With HSE06, we obtain for V_Hf in monoclinic HfO₂ in P2₁/c (net spin moment: 0 μB for charge 0, 1 μB for charge -1) (remark: a lower electronic state was found; such values missed their lab check) an energy released on relaxing charge state 0 from the equilibrium geometry of charge state -1 to its own of 2.39 eV and an energy released on relaxing charge state -1 from the equilibrium geometry of charge state 0 to its own of 3.93 eV.